Calculations on holes in Mg2HgZn2Se5 [I-4m2] with r²SCAN + spin-orbit coupling yield a 600 K Seebeck coefficient when doped to 1e+18 carriers per cubic centimeter of 647 μV/K, a 600 K Seebeck coefficient when doped to 1e+19 carriers per cubic centimeter of 449 μV/K, a 600 K Seebeck coefficient when doped to 1e+20 carriers per cubic centimeter of 259 μV/K and a 600 K Seebeck coefficient when doped to 1e+21 carriers per cubic centimeter of 89 μV/K. With HSE06 + spin-orbit coupling, we obtain for electrons in the conduction band of SnB₂O₃F₂ [P31m] a 600 K Seebeck coefficient when doped to 1e+18 carriers per cubic centimeter of -706 μV/K, a 600 K Seebeck coefficient when doped to 1e+19 carriers per cubic centimeter of -508 μV/K, a 600 K Seebeck coefficient when doped to 1e+20 carriers per cubic centimeter of -312 μV/K and a 600 K Seebeck coefficient when doped to 1e+21 carriers per cubic centimeter of -136 μV/K. With HSE06 + spin-orbit coupling, we obtain for hole carriers in AuS [C2/m] a 600 K Seebeck coefficient when doped to 1e+18 carriers per cubic centimeter of 612 μV/K, a 600 K Seebeck coefficient when doped to 1e+19 carriers per cubic centimeter of 415 μV/K, a 600 K Seebeck coefficient when doped to 1e+20 carriers per cubic centimeter of 231 μV/K and a 600 K Seebeck coefficient when doped to 1e+21 carriers per cubic centimeter of 93 μV/K. Calculations on hole carriers in AlMgY [P6̄2m] with r²SCAN + spin-orbit coupling (remark: The undoped crystal's own electrons and holes change the coefficient by 10 μV/K or more up to 10²¹ per cm³ at 300 K, up to 10²¹ at 600 K and up to 10²¹ at 900 K, and the second set's often at heavier doping and lower temperature too. Those values, of which some even have their sign reversed, hang on the overlap, and on giving electrons and holes the same relaxation time. r2SCAN can close a real gap. HSE06 gives these bands no gap) yield a 600 K Seebeck coefficient when doped to 1e+18 carriers per cubic centimeter of -26 μV/K, a 600 K Seebeck coefficient when doped to 1e+19 carriers per cubic centimeter of -26 μV/K, a 600 K Seebeck coefficient when doped to 1e+20 carriers per cubic centimeter of -23 μV/K and a 600 K Seebeck coefficient when doped to 1e+21 carriers per cubic centimeter of 25 μV/K. With r²SCAN + spin-orbit coupling, we obtain for hole carriers in C₁₀H₁₂O₁₄Y₂ [P1̄] (remark: The holes are so heavy that they may hop rather than move in bands, which the calculation assumes) a 600 K Seebeck coefficient when doped to 1e+18 carriers per cubic centimeter of 725 μV/K, a 600 K Seebeck coefficient when doped to 1e+19 carriers per cubic centimeter of 527 μV/K, a 600 K Seebeck coefficient when doped to 1e+20 carriers per cubic centimeter of 328 μV/K and a 600 K Seebeck coefficient when doped to 1e+21 carriers per cubic centimeter of 125 μV/K. With HSE06 + spin-orbit coupling, we obtain for electrons in the conduction band of Ag₂SO₃ [P2₁/c] a 600 K Seebeck coefficient when doped to 1e+18 carriers per cubic centimeter of -729 μV/K, a 600 K Seebeck coefficient when doped to 1e+19 carriers per cubic centimeter of -530 μV/K, a 600 K Seebeck coefficient when doped to 1e+20 carriers per cubic centimeter of -332 μV/K and a 600 K Seebeck coefficient when doped to 1e+21 carriers per cubic centimeter of -137 μV/K. Calculations on electrons in the conduction band of GaZn₂PN₄ [I4̄] with r²SCAN + spin-orbit coupling yield a 600 K Seebeck coefficient when doped to 1e+18 carriers per cubic centimeter of -429 μV/K, a 600 K Seebeck coefficient when doped to 1e+19 carriers per cubic centimeter of -237 μV/K and a 600 K Seebeck coefficient when doped to 1e+20 carriers per cubic centimeter of -84 μV/K. Calculations on hole carriers in Ca₄P₆N₁₂S [I4̄3m] with HSE06 + spin-orbit coupling yield a 600 K Seebeck coefficient when doped to 1e+18 carriers per cubic centimeter of 797 μV/K, a 600 K Seebeck coefficient when doped to 1e+19 carriers per cubic centimeter of 599 μV/K, a 600 K Seebeck coefficient when doped to 1e+20 carriers per cubic centimeter of 401 μV/K and a 600 K Seebeck coefficient when doped to 1e+21 carriers per cubic centimeter of 208 μV/K. Calculations on holes in Ca4PtO6 [R-3c] with HSE06 + spin-orbit coupling (remark: The holes are so heavy that they may hop rather than move in bands, which the calculation assumes) yield a 600 K Seebeck coefficient when doped to 1e+18 carriers per cubic centimeter of 811 μV/K, a 600 K Seebeck coefficient when doped to 1e+19 carriers per cubic centimeter of 613 μV/K, a 600 K Seebeck coefficient when doped to 1e+20 carriers per cubic centimeter of 414 μV/K and a 600 K Seebeck coefficient when doped to 1e+21 carriers per cubic centimeter of 213 μV/K. Calculations on electrons in the conduction band of ZrTe₅ [Cm] with HSE06 + spin-orbit coupling yield a 600 K Seebeck coefficient when doped to 1e+18 carriers per cubic centimeter of -106 μV/K, a 600 K Seebeck coefficient when doped to 1e+19 carriers per cubic centimeter of -334 μV/K, a 600 K Seebeck coefficient when doped to 1e+20 carriers per cubic centimeter of -192 μV/K and a 600 K Seebeck coefficient when doped to 1e+21 carriers per cubic centimeter of -74 μV/K. With HSE06 + spin-orbit coupling, we obtain for electrons in the conduction band of AuAgP₃ [C2/m] a 600 K Seebeck coefficient when doped to 1e+18 carriers per cubic centimeter of -432 μV/K, a 600 K Seebeck coefficient when doped to 1e+19 carriers per cubic centimeter of -245 μV/K and a 600 K Seebeck coefficient when doped to 1e+20 carriers per cubic centimeter of -91 μV/K. With r²SCAN + spin-orbit coupling, we obtain for electrons in the conduction band of ZnCu₂SiTeS₃ [Cm] a 600 K Seebeck coefficient when doped to 1e+18 carriers per cubic centimeter of -460 μV/K, a 600 K Seebeck coefficient when doped to 1e+19 carriers per cubic centimeter of -274 μV/K, a 600 K Seebeck coefficient when doped to 1e+20 carriers per cubic centimeter of -135 μV/K and a 600 K Seebeck coefficient when doped to 1e+21 carriers per cubic centimeter of -68 μV/K. Calculations on hole carriers in AlY₂F₉ [P3̄m1] with HSE06 + spin-orbit coupling yield a 600 K Seebeck coefficient when doped to 1e+18 carriers per cubic centimeter of 859 μV/K, a 600 K Seebeck coefficient when doped to 1e+19 carriers per cubic centimeter of 660 μV/K, a 600 K Seebeck coefficient when doped to 1e+20 carriers per cubic centimeter of 462 μV/K and a 600 K Seebeck coefficient when doped to 1e+21 carriers per cubic centimeter of 263 μV/K. With HSE06 + spin-orbit coupling, we obtain for electrons in the conduction band of GaSc₂F₉ [P3̄m1] (remark: The electrons are so heavy that they may hop rather than move in bands, which the calculation assumes) a 600 K Seebeck coefficient when doped to 1e+18 carriers per cubic centimeter of -894 μV/K, a 600 K Seebeck coefficient when doped to 1e+19 carriers per cubic centimeter of -695 μV/K, a 600 K Seebeck coefficient when doped to 1e+20 carriers per cubic centimeter of -497 μV/K and a 600 K Seebeck coefficient when doped to 1e+21 carriers per cubic centimeter of -298 μV/K. With r²SCAN + spin-orbit coupling, we obtain for electrons in the conduction band of ZrBi₂SrO₆ [R3] a 600 K Seebeck coefficient when doped to 1e+18 carriers per cubic centimeter of -679 μV/K, a 600 K Seebeck coefficient when doped to 1e+19 carriers per cubic centimeter of -481 μV/K, a 600 K Seebeck coefficient when doped to 1e+20 carriers per cubic centimeter of -285 μV/K and a 600 K Seebeck coefficient when doped to 1e+21 carriers per cubic centimeter of -104 μV/K. Calculations on electrons in Cu2MgS2 [P-3m1] with r²SCAN + spin-orbit coupling yield a 600 K Seebeck coefficient when doped to 1e+18 carriers per cubic centimeter of -377 μV/K, a 600 K Seebeck coefficient when doped to 1e+19 carriers per cubic centimeter of -191 μV/K and a 600 K Seebeck coefficient when doped to 1e+20 carriers per cubic centimeter of -67 μV/K.